Simulation summary

Q: What does DFT-PBEsol give for HfTaSi (space group I4/mmm, tetragonal)?
A: The V/N is 17.4 Å^3/atom.

Q: What does DFT-PBEsol give for Ba₅Mg (space group C2/m, monoclinic)?
A: The θD from elastic constants is 118.5 K.

Task: estimate the DFT-r2SCAN result for ScZrRuIr (space group F4̄3m, cubic).
Answer: density of states within about 0.2 eV of the Fermi energy 0.235 states/eV per atom

Q: What does DFT-HSE06 give for Mg₂AlNb₆C₃ (space group Cm, monoclinic)?
A: The incompressibility is 154 GPa.

Q: What does DFT-PBEsol give for a neutral S vacancy defect (VS) (site 2 of 2) in SnSTe (space group C2, monoclinic) (cell size N_atoms = 24)?
A: The density of states within about 0.4 eV of the Fermi energy is 0.329 states/eV per atom.

Task: estimate the HSEsol result for the (110) surface of YSc₂Al (space group P4mm, tetragonal) (9.4 Å thick film).
Answer: density of states within about 0.2 eV of the Fermi energy 0.718 states/eV per atom

Q: What does DFT-PBEsol give for a neutral Sr vacancy defect (VSr) (6-fold site) in Sr₂Zn₂Sb₂O (space group P6₃/mmc, hexagonal) (42-atom supercell, referenced to the pure elements)?
A: The ΔEf is 3.72 eV.

Task: estimate the DFT-r2SCAN result for a neutral Ga antisite on the P site (GaP) (site 3 of 3) in Ga₃P₂As (space group C222, orthorhombic) (24-atom supercell, referenced to the pure elements) (remark: doubtful).
Answer: ΔEf 2.33 eV